## Ca<sub>2</sub>Ag (P-62m)
rMS-RPBEl results
remark: doubtful: it includes the strain energy of another functional's geometry
formation enthalpy: -0.22 eV/atom

## HfCoPt<sub>2</sub> (I4/mmm)
DFT-PBEsol results
formation enthalpy: -0.76 eV/atom